| crystal | space group | case | functional | calculated band gap [eV] | observed |
|---|---|---|---|---|---|
| Al3 As4 Ga2 P1(100) | I-4m2 | 6.0 Å film | GGA-PBEsol | 0.17 | - |
| Cs1 F1 K1 O3 P1 | Pnma | - | LAK | 5.30 | - |
| Mg1 Pb4 S2 Se4 Sn1 | P2/m | - | GLLB-SC | 0.46 | - |
| As1 Ga1(0001) | R-3m | 6.7 Å film | PBE0@PBE | 2.09 | bulk As1 Ga1 (phase not stated): band gap = 1.43 eV (E0 gap) |